First-principles data

Ti2TcFe in Fm-3m, no. 225
functional: DFT-r2SCAN
largest site-resolved magnetic moment: 1.39 Bohr magnetons
spontaneous magnetization: 0.10 T
absolute spin polarisation at the Fermi level: 40 %
E(lowest non-FM order) − E(FM): 54 meV per magnetic atom

Mg2Ni2Ta2O9 in P-3c1
functional: r2SCAN+U
largest site-resolved magnetic moment: 1.71 Bohr magnetons
E(lowest non-FM order) − E(FM): -3 meV per magnetic atom

Ba24Zr3RuO31S in Cm, no. 8
functional: DFT-r2SCAN
remark: the magnetic order is undecided
largest site-resolved magnetic moment: 1.18 Bohr magnetons
spontaneous magnetization: 0.02 T
E(lowest non-FM order) − E(FM): -0.1 meV per magnetic atom

Ba24InSb7(BO3)8 in P-3m1
functional: DFT-r2SCAN
largest site-resolved magnetic moment: 0.61 Bohr magnetons
spontaneous magnetization: 0.00 T
E(lowest non-FM order) − E(FM): -3 meV per magnetic atom